Calculated properties

- F⁻-induced Si–N bond scission in Si(NH<sub>2</sub>)<sub>3</sub>-NH<sub>2</sub> (a cluster representing silicon nitride) in water, associative attack at 1 molar etchant, with 6 more water molecules included explicitly: PBE0-D3(BJ)/SMD//B3LYP-D4 (remark: this method missed its lab check) Gibbs energy of the product complex relative to the separated reactants (25 °C) -35.8 kJ/mol